First-principles data

PBE run on NaZnAs (No. 129), Ga_Zn center, 1-in-8 replacement (remark: doubtful: it includes the strain energy of another functional's geometry) finished: substitutional energy = 0.48 eV
PBE+D3(BJ) run on TaMoSe3Te (No. 156), I_Te center, 1-in-4 replacement finished: substitutional energy = -0.69 eV
r2SCAN run on SnGe6Si (P3m1), Ga substituting for Sn, 1 in 4 finished: substitutional energy = -0.43 eV
PET-OMat-S (machine-learned potential) run on TiTa3C4 (Pmmm), Nb substituting for Ta (site 2 of 2), 1 in 12 finished: substitutional energy = 0.24 eV
PBE run on Zr3GeO8 (No. 65), In_Zr center (site 1 of 2), 1-in-12 replacement (remark: doubtful: it includes the strain energy of another functional's geometry) finished: substitutional energy = 6.87 eV
PBEsol run on Co3NiSi8 (No. 221), Cu_Ni center, 1-in-4 replacement (remark: doubtful) finished: substitutional energy = 1.32 eV
LDA run on InAlAsSb (No. 156), Te_Sb center, 1-in-9 replacement finished: substitutional energy = -0.02 eV
PBE run on Au2PbP2 (No. 63), S_P center, 1-in-12 replacement finished: substitutional energy = 1.01 eV